a single Sn adatom on β-Si3N4(10-10) with 4.5 NH2 and 4.5 NH per nm², unreacted with the surface
functional: PBEsol
remark: the same calculation in r2SCAN+rVV10 missed its lab check; may include a change of the surface itself; the program warned about an electronic state
binding energy against the free atom (positive if bound): 1.33 eV

single Mo adatom on Si(100)-(2×1), with one OH and one H on each dimer, and every OH on the same side of the row, surface reaction allowed
functional: PBEsol
remark: the same calculation in r2SCAN+rVV10 missed its lab check; may include a change of the surface itself; an atom lies within the surface; it reacts with the surface, and a lower structure may well be missing
binding energy against the free atom (positive if bound): 5.08 eV

one adsorbed Zn atom on the bare (110) surface of InP, not reacted with the substrate
functional: rev-vdW-DF2
remark: the same calculation in r2SCAN+rVV10 missed its lab check; the intact adatom is only metastable
binding energy against the free atom (positive if bound): 0.75 eV

Re_1 on Cu(111), not reacted with the substrate
functional: PBEsol
remark: the same calculation in r2SCAN+rVV10 missed its lab check
binding energy against the free atom (positive if bound): 3.32 eV

single magnesium adatom on the (111) surface of TiN with a full monolayer of oxygen where the next nitrogen layer would be, not reacted with the substrate
functional: RPBE
remark: the same calculation in r2SCAN+rVV10 missed its lab check; an idealized termination
binding energy against the free atom (positive if bound): 2.04 eV

isolated Re adatom on single-layer hexagonal BN, not reacted with the substrate
functional: PBEsol
remark: the same calculation in r2SCAN+rVV10 missed its lab check
binding energy against the free atom (positive if bound): 0.10 eV